Computed values

Q: What does r²SCAN+rVV10 give for hexagonal beryllium arsenide [P63/mmc, No. 194]?
A: The formation energy per atom is -0.08 eV per atom.

Q: What does HSE06 give for pyrochlore Lu2Ti2O7 [Fd-3m]?
A: The V/N is 11.3 Å^3/atom.